Calculated properties

r²SCAN+D3(BJ) run on HfPtSe4 [C2/m] finished: calculated smallest direct gap = 0.667 eV
HSEsol run on orthorhombic CTe2 [Pbcn] finished: calculated smallest direct gap = 1.554 eV, hole mass (harmonic mean over directions) = 0.469 m_e
PBEsol run on orthorhombic CdNa2Br4 [Cmmm], -0.75% uniaxial strain along [001] finished: calculated smallest direct gap = 3.132 eV
HSE06 run on monoclinic BaGeAs2O8 [C2/m], +1.6% biaxial strain in the (001) plane finished: calculated smallest direct gap = 4.943 eV, median energy of the optical transitions = 12.10 eV
PBEsol+D3 run on monoclinic As2Se3 [C2/m], at 4.5 GPa finished: calculated smallest direct gap = 0.476 eV [experimental value: As2Se3 (phase not stated) at ambient pressure: smallest direct gap 2.0 eV (single crystal, 300 K, optical absorption)]
MVS run on tetragonal Bi2O3 [P-42_1c], +1% biaxial strain in the (001) plane, other dimensions held finished: calculated smallest direct gap = 2.364 eV [experimental value: unstrained Bi2O3 (β, tetragonal, P-421c): band gap 2.58 eV]
AM05 run on tetragonal ordered Hg0.5Zn0.5Se0.25Te0.75 [P-4m2] (remark: doubtful: the gap is so narrow that the bands may be crossed or inverted) finished: calculated smallest direct gap = 0.073 eV
PBEsol0 run on rhombohedral ordered Sn0.5Ge0.5Sc2Te4 [R3m] finished: calculated smallest direct gap = 1.761 eV
rVV10 run on monoclinic C14H24Sn2 [C2/m] finished: calculated smallest direct gap = 4.326 eV
B3LYP run on tetragonal Ga4BP5 [I-4m2] finished: calculated smallest direct gap = 1.994 eV
HSE06@PBE run on low-cristobalite AlPO4 [C222_1] finished: calculated smallest direct gap = 7.492 eV
revTPSS run on tetragonal AlKSe2 [I4/mcm], +2.4% biaxial strain in the (001) plane finished: calculated smallest direct gap = 3.195 eV